Calculated properties

Calculations on the (0001) surface plane of In₁₀MgO₁₆ (R3m) with DFT-r2SCAN yield a specific surface energy of 0.78 J/m².

With DFT-r2SCAN, we obtain for the (211) surface of Fe7Ge (Fm-3m) a specific surface energy of 2.20 J/m².